DFT results

DFT (r2SCAN) gives Ca$_{2}$Al$_{2}$SiO$_{7}$ (P2$_{1}$) an enthalpy of formation of -3.32 eV per atom. Measurements on Ca2Al2SiO7 (P-421m) find a formation enthalpy of -3956.2 kJ/mol (298 K).